ZrCrP (space group P4/nmm) by DFT-r2SCAN -> mean spins with what they induce (Cr) 2.54 μB